Computed values

At the r2SCAN level, MgHfAl in P-6 shows a mass density of 6.40 g/cm³, a signed distance to the hull of all other phases (positive above) of 45 meV atom⁻¹, an atomization energy per atom of 4.16 eV atom⁻¹ and a N(EF) of 0.42 per eV per atom.
At the r2SCAN level, the chromium titanium oxide CrTiO4 in Cmmm shows a mass density of 4.54 g/cm³, a signed distance to the hull of all other phases (positive above) of 53 meV atom⁻¹, an atomization energy per atom of 5.96 eV atom⁻¹ and a N(EF) of 0.13 per eV per atom.
According to r2SCAN, ordered Ba0.4Ca0.6O in P2_1/m has a mass density of 4.71 g/cm³, a signed distance to the hull of all other phases (positive above) of 94 meV atom⁻¹ and an atomization energy per atom of 5.39 eV atom⁻¹.
According to r2SCAN+rVV10, ordered Bi2Te0.5S2.5 in P2_1/m has a mass density of 6.94 g/cm³, a signed distance to the hull of all other phases (positive above) of 16 meV atom⁻¹ and an atomization energy per atom of 3.22 eV atom⁻¹.
At the r2SCAN level, the tantalum copper boride Ta2CuB2 in R-3m shows a mass density of 12.41 g/cm³, a signed distance to the hull of all other phases (positive above) of 315 meV atom⁻¹, an atomization energy per atom of 6.83 eV atom⁻¹ and a N(EF) of 0.44 per eV per atom.
According to r2SCAN, SbAsS3 in P21/c has a mass density of 3.59 g/cm³, a signed distance to the hull of all other phases (positive above) of 12 meV atom⁻¹ and an atomization energy per atom of 3.08 eV atom⁻¹. Measurements on SbAsS3 (P21/c) find a density of 3.92 g/cm³ (getchellite).
According to r2SCAN, the calcium gold bismuth fluoride CaAu3BiF2 in P2_1/m has a mass density of 10.91 g/cm³, a signed distance to the hull of all other phases (positive above) of 60 meV atom⁻¹, an atomization energy per atom of 4.10 eV atom⁻¹ and a N(EF) of 0.18 per eV per atom.
At the r2SCAN+rVV10 level, the zinc nickel sulfide ZnNi3S4 in P3m1 shows a mass density of 5.03 g/cm³, a signed distance to the hull of all other phases (positive above) of 98 meV atom⁻¹, an atomization energy per atom of 4.11 eV atom⁻¹ and a N(EF) of 0.12 per eV per atom.
According to optB86b-vdW, GeSe in Pmn2_1 has a mass density of 5.39 g/cm³ and a signed distance to the hull of all other phases (positive above) of 22 meV atom⁻¹. In experiments on GeSe (orthorhombic, Pnma), the density is 5.52 g/cm³.
At the r2SCAN level, Ba3Mn4Hg2As4 in C2/m shows a mass density of 6.75 g/cm³, a signed distance to the hull of all other phases (positive above) of 25 meV atom⁻¹, an atomization energy per atom of 3.29 eV atom⁻¹ and a N(EF) of 0.29 per eV per atom.
At the r2SCAN+rVV10 level, the zinc tin phosphide Zn3Sn3P4 in I-4m2 shows a mass density of 4.82 g/cm³, a signed distance to the hull of all other phases (positive above) of 66 meV atom⁻¹, an atomization energy per atom of 3.12 eV atom⁻¹ and a N(EF) of 0.14 per eV per atom.
According to r2SCAN+rVV10, the niobium aluminum carbide NbAl2C3 in R-3m has a mass density of 4.48 g/cm³, a signed distance to the hull of all other phases (positive above) of 257 meV atom⁻¹, an atomization energy per atom of 6.33 eV atom⁻¹ and a N(EF) of 0.07 per eV per atom.
According to r2SCAN+rVV10, the zinc aluminum arsenide Zn3AlAs3 in Cm (no spin) has a mass density of 5.14 g/cm³ and an atomization energy per atom of 2.85 eV atom⁻¹.
At the r2SCAN+rVV10 level, P4O6 in I-4 shows a mass density of 2.21 g/cm³ and an atomization energy per atom of 4.74 eV atom⁻¹. Measurements on P2O3 (monoclinic, P21/m) find a density of 2.135 g/cm³. Measurements on P4O6 (P21/m) find a cohesive energy of 4393.7 kJ/mol (enthalpy of atomisation at 298.15 K).
At the r2SCAN+rVV10 level, the rhodium zirconium telluride RhZrTe4 in P-3m1 shows a mass density of 7.13 g/cm³, a signed distance to the hull of all other phases (positive above) of 22 meV atom⁻¹, an atomization energy per atom of 4.38 eV atom⁻¹ and a N(EF) of 0.37 per eV per atom.
According to r2SCAN+rVV10, the hafnium tantalum selenide HfTa2Se4 in Pnnm has a mass density of 10.12 g/cm³, a signed distance to the hull of all other phases (positive above) of 133 meV atom⁻¹, an atomization energy per atom of 5.84 eV atom⁻¹ and a N(EF) of 0.24 per eV per atom.